Computed values

We ran DFT-PBEsol on the (100) surface of FeCoPt in Imm2 (6.6 Å thick) and found that its vacuum work function is 4.62 eV.
When Sc3Cu3SiGe2 in P-62m is calculated with DFT-PBEsol, the density of states within about 0.2 eV of the Fermi energy is 0.187 states/eV per atom, the Hill shear modulus is 80.67 GPa, the Young's modulus (Voigt–Reuss–Hill average) is 197.8 GPa, the C11 is 210.3 GPa, the C12 is 64.50 GPa and the C13 is 79.28 GPa.
When Pt3Si in Pnma is calculated with WC (remark: doubtful: it includes the strain energy of another functional's geometry), the E_f is -0.50 eV atom⁻¹. In experiments on Pt3Si (phase not stated), the formation enthalpy is -211 kJ/mol (298 K).
We ran BEEF-vdW on Ga at the B position (Ga_B) in Y2Ru2BSi2 in C2/m (1-in-4 replacement) (remark: doubtful: it includes the strain energy of another functional's geometry) and found that its energy of substitution is 1.71 eV.
We ran r2SCAN+SOC on neutral He at an interstitial site (He_i) in LaHfGe3 in P63/mmc (30-atom host supercell) and found that its density of states within about 0.4 eV of the Fermi energy is 0.236 states/eV per atom.
When Ga2MnWO8 in Cmmm is calculated with MACE-MPA-0 (machine-learned potential) (remark: without LO-TO splitting), the maximum zone-center phonon frequency (no LO-TO splitting) is 795 cm^-1.
We ran PET-OMat-S (machine-learned potential) on ordered MoAs1.5P0.5 in P1 and found that its average volume per atom is 16.6 Å³ per atom.
When a neutral Mg interstitial in MgY2Sc in P4mm (32-atom cell) is calculated with DFT-r2SCAN, the maximum host-atom displacement is 1.728 Å.
When a neutral missing Ni atom (V_Ni) in CoNi2 in Immm (Ni-rich environment, 27 atoms per supercell) is calculated with DFT-PBEsol, the formation enthalpy is 1.95 eV.
We ran rev-vdW-DF2 on the (100) surface of TiSiNbGe3 in C2 (4.3 Å film) (remark: doubtful: it includes the strain energy of another functional's geometry) and found that its surface energy per unit area is 1.32 J/m2.
When a neutral missing Te atom (V_Te) in In2AlTe4 in I-42m (28-atom supercell, elemental reference states) is calculated with TM (remark: doubtful: it includes the strain energy of another functional's geometry), the formation enthalpy is 1.04 eV.
When Se at the Te position (Se_Te) in PdTe2O5 in C2/c (1-in-8 replacement) is calculated with vdW-DF3-opt1 (remark: doubtful: it includes the strain energy of another functional's geometry), the energy of substitution is 0.53 eV.